DFT results

When a single Cu adatom on Cu(111) at an I coverage of 0.25 ML is calculated with r²SCAN+rVV10 (remark: this method missed its lab check on metal adatoms; the added element's arrangement is assumed), the E_ads (vs. isolated atom, negative = bound) is -3.570 eV. We ran RPBE on one Cu adatom on strained Ru(0001) (ε_xx = ε_yy = +1.5%) (remark: the same calculation in r2SCAN+rVV10 missed its lab check on metal adatoms) and found that its E_ads (vs. isolated atom, negative = bound) is -2.808 eV.